Calculated properties

formula  system  method  remark  log10 of an upper bound on the rate constant in cm³ molecule⁻¹ s⁻¹ (100 °C, high-pressure limit)  log10 of an upper bound on the rate constant in cm³ molecule⁻¹ s⁻¹ (200 °C, high-pressure limit)  log10 of an upper bound on the rate constant in cm³ molecule⁻¹ s⁻¹ (300 °C, high-pressure limit)  log10 of an upper bound on the rate constant in cm³ molecule⁻¹ s⁻¹ (400 °C, high-pressure limit)
the gas-phase ligand exchange Ti(N(CH3)2)2Cl2 + AlCl3 → Ti(N(CH3)2)Cl3 + Al(N(CH3)2)Cl2  -  collision-limit rate theory on CCSD(T)//ωB97X-D3(BJ)  not checked against measurements; no saddle was found, and the real rate may be far lower; the pair may be trapped as a complex  -10.7  -10.4  -10.2  -10.1
abstraction reaction Cl + Sb(N(CH₃)₂)3 → Sb(CH₃NCH₂)(N(CH₃)₂)2 + HCl (gas phase)  -  collision theory for hard spheres 5 Å across  not checked against measurements; no saddle was found, and the real rate may be far lower  -9.4  -9.4  -9.3  -9.3
gas-phase reaction of InF₃ with Al(N(CH₃)₂)3 giving In(N(CH₃)₂)F₂ and Al(N(CH₃)₂)2F by ligand exchange  -  collision theory for hard spheres 5 Å across  not checked against measurements; no saddle was found, and the real rate may be far lower; the pair may be trapped as a complex  -9.6  -9.6  -9.5  -9.5
the gas-phase ligand exchange TiH2Br2 + BH3 → TiH3Br + BH2Br  -  collision-limit rate theory on PW6B95-D3(BJ)//ωB97X-D3(BJ)  not checked against measurements; no saddle was found, and the real rate may be far lower; the pair may be trapped as a complex  -25.6  -22.0  -19.6  -17.9
the gas-phase protolysis NiCl2 + H2O2 → Ni(OOH)Cl + HCl  -  collision-limit rate theory on ωB97M-V//ωB97X-D3(BJ)  this method missed its lab check on rates; no saddle was found, and the real rate may be far lower  -14.8  -13.6  -12.7  -12.1
gas-phase reaction Zr(NH₂)₂F₂ + NH₃ → Zr(NH₂)₃F + HF  -  collision-limit rate theory on PW6B95-D3(BJ)//ωB97X-D3(BJ)  the same calculation in ωB97M-V missed its lab check on rates; no saddle was found, and the real rate may be far lower  -26.1  -22.6  -20.2  -18.5
gas-phase ligand exchange Ni(tmeda)Cl2 + Al(C2H5)3 → Ni(tmeda)(C2H5)Cl + Al(C2H5)2Cl  tmeda: tetramethylethylenediamine  collision-limit rate theory on ωB97M-V//ωB97X-D3(BJ)  not checked against measurements; no saddle was found, and the real rate may be far lower; a ground state's spin is unsure  -12.5  -11.8  -11.3  -10.9
gas-phase ligand-exchange reaction CoCl₂ + AlH(CH₃)₂ → CoHCl + Al(CH₃)₂Cl  -  collision-limit rate theory on ωB97M-V//ωB97X-D3(BJ)  not checked against measurements; no saddle was found, and the real rate may be far lower; one step's saddle wasn't found in DFT; the pair may be trapped as a complex  -9.5  -9.4  -9.4  -9.3
insertion reaction Ta(CH₃)₃Cl₂ + SiF₂ → Ta(SiClF₂)(CH₃)₃Cl in the gas phase  -  collision-limit rate theory on CCSD(T)//ωB97X-D3(BJ)  the same calculation in ωB97M-V missed its lab check on rates; no saddle was found, and the real rate may be far lower; may be far slower at low pressure  -9.5  -9.5  -9.5  -9.7
the gas-phase protolysis TaH3F2 + H2 → TaH4F + HF  -  collision-limit rate theory on r2SCAN-D4//ωB97X-D3(BJ)  the same calculation in ωB97M-V missed its lab check on rates; no saddle was found, and the real rate may be far lower  -40.4  -33.4  -28.8  -25.6
gas-phase reaction Ni(CH₃O)Cl + CH₃OH → Ni(CH₃O)₂ + HCl  -  collision-limit rate theory on PW6B95-D3(BJ)//ωB97X-D3(BJ)  the same calculation in ωB97M-V missed its lab check on rates; no saddle was found, and the real rate may be far lower  -20.8  -18.7  -17.3  -16.3
the gas-phase ligand exchange MgCp2 + Al(CH3)3 → Mg(CH3)Cp + Al(CH3)2Cp  -  collision-limit rate theory on r2SCAN-D4//ωB97X-D3(BJ)  not checked against measurements; no saddle was found, and the real rate may be far lower; one step's saddle wasn't found in DFT  -20.1  -17.6  -16.0  -14.9
the gas-phase ligand exchange Hf(CH3)I3 + Al(CH3)3 → Hf(CH3)2I2 + Al(CH3)2I  -  collision-limit rate theory on PBE0-D3(BJ)//ωB97X-D3(BJ)  not checked against measurements; no saddle was found, and the real rate may be far lower  -11.5  -10.8  -10.3  -10.0
the gas-phase abstraction SiH(N(CH3)2)3 + OH → SiH(N(CH2)(CH3))(N(CH3)2)2 + H2O  -  collision theory for hard spheres 5 Å across  not checked against measurements; no saddle was found, and the real rate may be far lower  -9.2  -9.2  -9.2  -9.1
gas-phase ligand-exchange reaction Zr(CH₃)₃Cl + Al(CH₃)₃ → Zr(CH₃)₄ + Al(CH₃)₂Cl  -  collision-limit rate theory on r2SCAN-D4//ωB97X-D3(BJ)  not checked against measurements; no saddle was found, and the real rate may be far lower  -14.9  -13.6  -12.7  -12.0
bimolecular gas-phase abstraction step Br + SiH(CH₃)₃ → Si(CH₃)₃ + HBr  -  collision-limit rate theory on PBE0-D3(BJ)//ωB97X-D3(BJ)  no saddle was found, and the real rate may be far lower  -10.4  -9.9  -9.7  -9.5